First-principles data

orthorhombic perovskite NaSbO₃ by r²SCAN → magnitude of the Sb quadrupole coupling constant 16.9 MHz, Sb NQR frequency ν_NQR (highest line) 4.55 MHz
ScMgSi in I4/mmm by r²SCAN → magnitude of the Mg quadrupole coupling constant 1.96 MHz, Mg NQR frequency ν_NQR (highest line) 0.563 MHz, main component V_zz of the EFG tensor at Si 0.87 ×10²¹ V/m², EFG asymmetry parameter η at the Si site 0.00
NiCu in No. 141 by r²SCAN → magnitude of the Cu quadrupole coupling constant 4.26 MHz, Cu NQR frequency ν_NQR (highest line) 2.13 MHz
CuZrTiO₅ in No. 19 by r2SCAN+U → magnitude of the Zr quadrupole coupling constant 24.4 MHz, Zr NQR frequency ν_NQR (highest line) 7.17 MHz, main component V_zz of the EFG tensor at Ti 3.61 ×10²¹ V/m², EFG asymmetry parameter η at the Ti site 0.96, magnitude of the Ti quadrupole coupling constant 21.5 MHz, Ti NQR frequency ν_NQR (highest line) 4.16 MHz
Rb₂TiSi₃O₉ in No. 176 by r²SCAN → magnitude of the Ti quadrupole coupling constant 6.92 MHz, Ti NQR frequency ν_NQR (highest line) 1.48 MHz, main component V_zz of the EFG tensor at Si 3.47 ×10²¹ V/m², EFG asymmetry parameter η at the Si site 0.89
NaTl₃Th₂Se₆ in No. 12 by r2SCAN+rVV10 → magnitude of the Th quadrupole coupling constant 804 MHz, Th NQR frequency ν_NQR (highest line) 234 MHz
KScMo₂O₈ in No. 164 by r²SCAN → magnitude of the Sc quadrupole coupling constant 6.51 MHz, Sc NQR frequency ν_NQR (highest line) 1.40 MHz, main component V_zz of the EFG tensor at Mo 1.82 ×10²¹ V/m², EFG asymmetry parameter η at the Mo site 0.00, magnitude of the Mo quadrupole coupling constant 0.968 MHz, Mo NQR frequency ν_NQR (highest line) 0.290 MHz
Ca₂Ir₃ZnGa₄ in No. 115 by r²SCAN → magnitude of the Zn quadrupole coupling constant 14.4 MHz, Zn NQR frequency ν_NQR (highest line) 4.32 MHz
Th₂B₂C₃ in No. 58 by r²SCAN → magnitude of the B quadrupole coupling constant 1.68 MHz, B NQR frequency ν_NQR (highest line) 0.961 MHz
CaLaNpO6 in P-31c by r²SCAN → magnitude of the O quadrupole coupling constant 2.01 MHz, O NQR frequency ν_NQR (highest line) 0.603 MHz
Cu₃Zn₂Si in No. 194 by r²SCAN → magnitude of the Zn quadrupole coupling constant 7.81 MHz, Zn NQR frequency ν_NQR (highest line) 2.34 MHz, main component V_zz of the EFG tensor at Si -4.42 ×10²¹ V/m², EFG asymmetry parameter η at the Si site 0.00
Pd₆CuAl₂ in No. 136 by r²SCAN → magnitude of the Al quadrupole coupling constant 1.89 MHz, Al NQR frequency ν_NQR (highest line) 0.556 MHz